Simulation summary

Task: estimate the r2SCAN+rVV10 result for a Cl atom (bonded to Nb, and to Hf of the surface) of intact adsorbed NbCl5 on amorphous HfO2 with 6.7 OH per nm² (coverage 0.84 per nm²) (remark: one small patch, and a learned potential made the glass; a bond of the surface opens).
Answer: chlorine–niobium bond length 2.65 Å, interatomic distance of the Cl-Hf bond (adsorbate to substrate) 2.63 Å and Δz above the uppermost heavy atom of the adsorbate-free surface 1.0 Å